Simulation summary

DFT (r2SCAN) run on Al3 Ta2 (C2/m) finished: average DOS within approximately ±0.4 eV of the Fermi level = 0.391 states/eV per atom
MS-PBEl run on Mn2B (I4/mcm) (remark: doubtful: the average over energy may be far from the value at the Fermi level itself, and can even change the other way) finished: average DOS within approximately ±0.4 eV of the Fermi level = 0.936 states/eV per atom